Computed values

At the rev-vdW-DF2 level, the reaction MoO(OH)Br2* → MoOBr2* + OH* on Si-terminated Mo3Si(110) shows a dTS(Mo-O), breaking bond of 2.96 Å, a magnitude of the imaginary frequency at the transition state in the rigid-slab approximation of 121 cm⁻¹, a net atomic Bader charges summed over the adsorbate in the transition state of -2.37 e and a zero-point energy correction to the forward activation energy of -0.03 eV.

According to rev-vdW-DF2, the fragmentation of surface-bound Mo(H₂O)(NH) into surface-bound Mo(NH) and H₂O on the (001) face of beta-Mo₂N terminated by molybdenum and nitrogen has a dTS(Mo-O), breaking bond of 2.78 Å, a magnitude of the imaginary frequency at the transition state in the rigid-slab approximation of 128 cm⁻¹, a net atomic Bader charges summed over the adsorbate in the transition state of -0.32 e and a zero-point energy correction to the forward activation energy of -0.03 eV.